First-principles data

formula & space group & system & method & electron work function [eV] \\
\hline
L21 AlZrPd$_2$ & - & (110) facet & r²SCAN & 3.89 \\
Au$_2$Pt$_6$CaNaB$_2$ & P6/mmm, No. 191 & (10-12) facet & r²SCAN & 4.71 \\
Cu$_4$NdSr & C2/m, No. 12 & (001) facet & r²SCAN & 2.80 \\
AlCuSc$_2$ & Fm-3m, No. 225 & (331) facet & r²SCAN & 3.61 \\
Al$_3$Co & P6$_3$/mmc, No. 194 & (11-26) facet, nonmagnetic calculation & r²SCAN & 4.51 \\
Zr3Ni & Pnma & (210) surface, no spin & r²SCAN & 3.73 \\
W8MnAl & Cmmm & (511) surface & r²SCAN & 4.85 \\
RbHf9N10 & P-3m1 & (0001) surface & r²SCAN & 2.52 \\
CsC$_9$ & C2/m, No. 12 & (010) facet & r²SCAN & 1.97 \\
FeV3N4 & P63/mmc & (10-10) surface & r²SCAN & 4.80 \\
In$_3$Au$_7$Pd$_8$ & Cmmm, No. 65 & (100) facet & r²SCAN+rVV10 & 5.27 \\
IrZr$_2$ & I4/mcm, No. 140 & (321) facet & r²SCAN & 3.65 \\